compound	symmetry	method	remark	alloy formation energy referenced to the I4/mmm phases of indium and silver [meV atom⁻¹]
InAg	P4/mmm	SevenNet-0 (machine-learned potential)	doubtful: it relaxed to a cell whose proportions differ from the given one's by over 8%	-2.841